Simulation summary

We ran ωB97X-D3(BJ) on the gas-phase silylation Rh(hfac)(CO)2 + Si2H6 → Rh(SiH3)(CO)2 + SiH3OC(CF3)(CHC(CF3)(O)) (hfac: hexafluoroacetylacetonate) and found that its Rh-Si distance (new bond in the first product) is 2.29 Å, its Rh-Si Mayer bond order (new bond in the first product) is 1.06, its Hirshfeld charge on the Rh in the first product is 0.07 e, its Si-O distance (new bond in the second product) is 1.69 Å, its Si-O Mayer bond order (new bond in the second product) is 0.99 and its Hirshfeld charge on the Si in the second product is 0.40 e.

We ran ωB97X-D3(BJ) on gaseous Rh(SiH3)(CO)2⁺ (doublet, cation of: dicarbonyl(silyl)rhodium) and found that its Rh-Si distance is 2.356 Å, its Rh-C distance (center to ligand) is 1.996 Å, its C-Rh-C angle is 173 degrees, its smallest C-Rh-Si angle is 86 degrees and its largest C-Rh-Si angle is 87 degrees.

When the reaction of RhCl(CO)2 with SiH4 to form Rh(SiH3)(CO)2 and HCl in the gas phase is calculated with ωB97X-D3(BJ), the Rh-Si distance (new bond in the first product) is 2.29 Å, the Rh-Si Mayer bond order (new bond in the first product) is 1.06, the Hirshfeld charge on the Rh in the first product is 0.07 e, the H-Cl distance (new bond in the second product) is 1.28 Å and the H-Cl Mayer bond order (new bond in the second product) is 0.99.

When the reactant complex of the gas-phase abstraction RhCl3 + SiCl3 → RhCl2 + SiCl4 (doublet) is calculated with ωB97X-D3(BJ), the Rh-Si distance (additional bond between the two reactants) is 2.27 Å, the Rh-Si Mayer bond order (additional bond between the two reactants) is 0.96, the total Hirshfeld charge on the first reactant's atoms is -0.06 e and the net spin population on the first reactant's atoms is 1.03.